Cu-for-Al substitution at the Σ5 (310)[001] symmetric tilt grain boundary in RuAl of CsCl type, Γ = 1/0.84 atoms/nm² by DFT (PBEsol) (remark: not checked against measurements) => segregation energy from a substitutional site in bulk RuAl (negative if bound) (most stable site) -0.82 eV